First-principles data

r²SCAN gives Ag2ZrTeO6 [R3] a volume per atom of 14 Å³/atom.